Computed values

At the r²SCAN level, V6WMo [Amm2] shows a λ_ep of 0.783 and a 300 K electron mean free path of 2.990 nm.
According to GGA-PBEsol, HfTiSn2 [P4/mmm] (remark: doubtful: the cell is unstable against strain in DFT) has a stiffness matrix element C11 of 102.8 GPa, a stiffness matrix element C12 of 137.3 GPa, a stiffness matrix element C13 of 85.26 GPa, a stiffness matrix element C33 of 163.6 GPa and a stiffness matrix element C44 of 41.05 GPa.
At the BEEF-vdW level, YInSe2 [R3m] shows an average volume per atom of 30.0 Å3/atom.
At the r²SCAN level, La5YAu4Hg2 [I4mm] shows a ρ_calc of 10.07 g/cm^3, a mean nearest-neighbor separation of 3.217 Å, a unit cell dimension a of 5.351 Å, a length of lattice vector c of 22.72 Å and an average nearest-neighbor distance at the 14-coordinate Hg site of 3.521 Å.
According to GGA-PBEsol, LaLuCo2Si2 [Imma] (-1.2% [100] uniaxial strain) (remark: without LO-TO splitting) has a highest optical phonon frequency at Γ of 395 cm-1.
At the r²SCAN level, CaCo2SiSn [I4mm] (remark: without LO-TO splitting) shows a highest optical phonon frequency at Γ of 401 cm-1.
At the HISS level, V2W [I4/mmm] (at the lattice parameters of Nb2W) shows a D(E) averaged from about 0.2 eV below to about 0.2 eV above E_F of 1.226 states/eV per atom and a Fermi-surface average of v_F of 3.754 10⁵ m/s.
At the MACE-MPA-0 (machine-learned potential) level, BaV2As2O11 [R-3m] shows a K_0 of 68 GPa.
At the AM05+U level, Na2AuCoO4 [Cm] (+1.5% (100) biaxial strain) shows a theoretical VBM–CBM gap of 2.02 eV.
At the SevenNet-0 (machine-learned potential) level, Ga3AlN3As [Pm] (-1.2% (001) biaxial strain) (remark: doubtful: it relaxed to a cell whose proportions differ from the given one's by over 8%) shows a lowest ω_opt(Γ) (< 0 if imaginary) of 73.00 cm-1.
According to rVV10, CrGa2S4 [P-3m1] (+0.75% (0001) biaxial strain) has a lowest ω_opt(Γ) (< 0 if imaginary) of 27.30 cm-1.
According to HISS, chalcopyrite zinc silicon nitride (+1% (110) biaxial strain) has a lowest ω_opt(Γ) (< 0 if imaginary) of 192.5 cm-1.
At the rVV10 level, NbReSSe3 [P3m1] shows a lowest ω_opt(Γ) (< 0 if imaginary) of 23.92 cm-1.
At the GGA-PBEsol level, magnesium metagermanate ilmenite (+3% (10-10) biaxial strain) shows an E_strained − E_unstrained of 17.20 meV per atom and an average in-plane normal stress (+ tensile, − compressive) of 8.949 GPa.
At the r²SCAN+D3(BJ)-ATM level, MgAgCl3 [R-3] ((0001) plane strained biaxially by +4.5%, remaining dimensions unchanged) (remark: without LO-TO splitting) shows a highest optical phonon frequency at Γ of 271 cm-1.
At the rVV10 level, ZrTi3F8 [R3m] (remark: doubtful) shows a conduction-band effective mass of 3.83 m_0.
At the r²SCAN level, aluminum monoxycarbide (Al2CO) [I-42d] shows a lowest ω_opt(Γ) (< 0 if imaginary) of 280.5 cm-1, a lattice thermal conductivity (κ_xx + κ_yy + κ_zz)/3 at 300 K of 42.38 W/(m K), a κ_L (⊥ c, 300 K) of 40.05 W/(m K), a c-axis lattice thermal conductivity at 300 K of 47.05 W/(m K) and a Tr(κ_L)/3 at 300 K with zero isotopic mass variance of 42.45 W/(m K).
At the PET-OMAD-S (machine-learned potential) level, Cd3HgS3Te [P3m1] shows an average volume per atom of 27.1 Å3/atom.
At the WC level, Ni3In [P63/mmc] (+4.5% biaxial strain in the (11-20) plane, other dimensions held) shows a magnetization M of 0.15 μ_B/atom.
According to HSE, RbYSe2 [R-3m] has a theoretical min. direct gap of 3.658 eV.
According to GGA-PBEsol, HfTa3P2 [I4mm] has a D(E) averaged from about 0.2 eV below to about 0.2 eV above E_F of 0.530 states/eV per atom, a polarization-averaged intraband plasma energy of 4.470 eV, a bare in-plane plasma frequency ω_p,ab of 4.513 eV, a free-carrier plasma energy in the c direction of 4.381 eV, a direction-averaged ρλ of 12.02 10⁻¹⁶ Ω m² and a product of resistivity and electron mean free path in the ab plane of 11.84 10⁻¹⁶ Ω m².
At the GGA-PBEsol level, GeSi11C2 [R3m] (-2.4% uniaxial strain along [0001], other dimensions held) (remark: without LO-TO splitting) shows a highest optical phonon frequency at Γ of 747 cm-1.
At the GGA-PBEsol level, BaSrSeSO8 [P3m1] shows a highest phonon frequency at q = 0 for the cell used in the calculation of 1140 cm-1.
At the GGA-PBEsol level, HfCuAl [P-6m2] shows a lowest ω_opt(Γ) (< 0 if imaginary) of 28.03 cm-1.
At the HSE level, Co3Al [Fm-3m] shows a lowest ω_opt(Γ) (< 0 if imaginary) of -454.9 cm-1.
According to vdW-DF-cx, GaAl3BAs5 [R3m] (at the lattice parameters of InAl3BAs5) has a theoretical VBM–CBM gap of 0.18 eV.
At the rVV10 level, SnBi2Se2Te2 [R3m] (+1.6% (0001) biaxial strain) (remark: without LO-TO splitting) shows a highest optical phonon frequency at Γ of 149 cm-1.
At the r²SCAN level, BaMnWO6 [P312] (+2% uniaxial strain along [11-20], other dimensions held) shows a magnetization M of 0.33 μ_B/atom.
According to GGA-PBEsol, Ru2GeAl [P4/mmm] has a ΔE_f of -0.50 eV per atom.
At the HSE level, Fr2Rb6Te3Se [Fmm2] shows an average volume per atom of 52.8 Å3/atom.
According to PET-OMAD-S (machine-learned potential), WSi [P4/nmm] has a lowest ω_opt(Γ) (< 0 if imaginary) of 162.6 cm-1.
According to optB88-vdW, TaReS2Se2 [P3m1] (remark: without LO-TO splitting) has a highest optical phonon frequency at Γ of 369 cm-1.